Simulation summary

| Formula | Space group | Functional | Result |
|---|---|---|---|
| La3Zn | P4/mmm | DFT-r2SCAN | absorption cross section per particle volume (C_abs/V) for a small sphere immersed in water, 400 to 700 nm 16 μm²/μm³; absorption cross section per particle volume (C_abs/V) for a small sphere immersed in water, 700 to 1350 nm 4.4 μm²/μm³ |
| InScSr2Se5 | Cmc2_1 | r²SCAN+rVV10 | B/G ratio 1.77; P-wave velocity VP 3.94 km s⁻¹; transverse elastic wave velocity vt 2.24 km s⁻¹; Debye velocity 2.49 km s⁻¹; Debye temperature θD 248 K; minimal lattice thermal conductivity (k_min) 0.53 W/m·K |
| Ru6Ga5Al | Cmmm | DFT-r2SCAN | absorptive part of the interband relative permittivity at 3 eV 11; absorptive part of the interband relative permittivity at 5 eV 5.5 |
| TiMg2Sc2 | I4/mmm | DFT-r2SCAN | Sc 3d orbital occupancy per atom 2.0; occupied Sc 3d band center relative to the Fermi level -1.03 eV; Ti 3d orbital occupancy per atom 2.9; occupied Ti 3d band center relative to the Fermi level -0.92 eV |